Task: estimate the SCAN result for Ga2STe in R3m.
Answer: hole eff. mass (directional harmonic avg.) 0.422 m₀

Task: estimate the PBE result for a (110) slab of LaNO4 in I41/amd (film thickness 10.0 Å).
Answer: nearest-neighbor distance averaged over all atoms 1.570 Å, distance between the top and bottom atomic planes of the slab 9.188 Å and minimum distance between any two atoms 1.322 Å

Task: estimate the WC result for neutral Sc(Al) in AlN3Sc2 in P21/m (24-atom host supercell).
Answer: theoretical HOMO-LUMO energy gap ΔEHL 0.174 eV

Q: What does LDA give for neutral Vac(Sn) (next to 6 Ca and 3 Cd) in CaCdSn in P31m (27 atoms per supercell, pure elements as reference)?
A: The defect formation enthalpy ΔHf is 1.90 eV.